Formula, Space group, Theory, ρ [g/cm3], ΔE vs. competing phases [meV atom⁻¹], Cohesive energy per atom [eV per atom]
tetragonal KAlF4 (potassium aluminum tetrafluoride), P4/mmm, DFT-r2SCAN, 2.92, 15, 4.96